## a-InGaZnO (In:Ga:Zn = 5:1:6), nearest metal to an H on metal at an O vacancy holding one H (charge -1; with two electrons trapped on metals)
LAK ΔSCF on r2SCAN geometries results
remark: not checked against measurements; a learned potential made the glass; most sites may ionize in a larger cell; some sites aren't minima in HSE06; some sites include a lasting rearrangement of the glass; most sites are probably less stable than at charge +1
1σ width of the Zn 2p core-level shift (CLS) distribution for the 13 sites where that species is Zn: 0.18 eV

## amorphous InGaZnO₄ quenched at 270 K/ps, nearest metal to an H on metal at an O vacancy holding one H (charge -1; with two electrons trapped on metals)
r2SCAN ΔSCF results
remark: not checked against measurements; a learned potential made the glass; most sites may ionize in a larger cell; most sites include a lasting rearrangement of the glass; most sites are probably less stable than at charge +1
1σ width of the Zn 2p core-level shift (CLS) distribution for the 9 sites where that species is Zn: 0.20 eV